{"formula": "Al9Ir2Ca", "sg": "P6/mmm", "xc": "PBEsol", "elastic modulus C33 [GPa]": 107.6, "elastic modulus C44 [GPa]": 58.36, "ν_VRH": 0.262}
{"formula": "CuAg9", "sg": "Pmmm", "case": "neutral B interstitial (B_i), 40-atom simulation cell", "xc": "LDA", "density of electronic states g(E) within roughly 0.4 eV on either side of the Fermi level [states/eV per atom]": 0.272}
{"formula": "Ga2Sc4O", "case": "(100) film, slab thickness of about 8 Å, indexed in the ordered cell, Sc atoms nearest the surface replaced with Y", "xc": "PBEsol", "workfunction [eV]": 3.15}
{"formula": "Pt2LaMg2", "sg": "P4/mmm", "case": "neutral La-on-Mg antisite (La_Mg), 30-atom simulation cell", "xc": "r2SCAN", "density of electronic states g(E) within roughly 0.4 eV on either side of the Fermi level [states/eV per atom]": 0.557}
{"formula": "epsilon-tetramanganese nitride", "xc": "PBEsol", "remark": "doubtful: a reported test of magnetic order or of stability may not show what is said of it", "largest on-site spin moment [Bohr magnetons]": 3.062, "experimental value": "ordered moment 0.9 μB (perovskite type, for Mn, Mn(f) site, antiparallel to Mn(e))"}
{"formula": "AuCaAs", "case": "(11-20) film, slab thickness of about 11 Å, indexed in the ordered cell, As atoms nearest the surface replaced with P", "xc": "PBEsol", "density of electronic states g(E) within roughly 0.2 eV on either side of the Fermi level [states/eV per atom]": 0.263}
{"formula": "Ni3Co3La3As5P", "sg": "P2", "case": "far configuration", "xc": "r2SCAN", "density of electronic states g(E) within roughly 0.4 eV on either side of the Fermi level [states/eV per atom]": 0.567}
{"formula": "Ga7Te10", "sg": "R32", "case": "gold dopant on a tellurium site (site 2 of 5), 1-in-20 replacement", "xc": "r2SCAN", "length of lattice vector a [Å]": 14.58, "lattice parameter c [Å]": 18.04, "⟨dNN⟩ (dopant site, 2-fold coordination) [Å]": 2.449, "relative change in volume per atom [%]": 0.409}
{"formula": "(110)-oriented TiLiSi2O6 clinopyroxene surface", "sg": "C2/c", "case": "12.6 Å slab", "xc": "r2SCAN+D3(BJ)", "ionization energy [eV]": 3.89}
{"formula": "InGa3Se4", "case": "neutral Se vacancy (site 2 of 4) in a sheet, 32-atom cell", "xc": "LDA", "calculated widest DOS gap near the Fermi level EF [eV]": 0.906, "calculated highest occupied to lowest unoccupied eigenvalue gap [eV]": 0.906}
{"formula": "(010)-oriented Hg3S2Se surface", "sg": "Cmc21", "case": "10.9 Å slab", "xc": "HSE06", "calculated E_gap [eV]": 1.26}
{"formula": "Sn4TiS9Se", "sg": "P1", "case": "neutral vacant S site (Vac_S) (site 5 of 9), 30-atom supercell, referenced to the pure elements", "xc": "rVV10", "formation energy E_f [eV]": 1.54}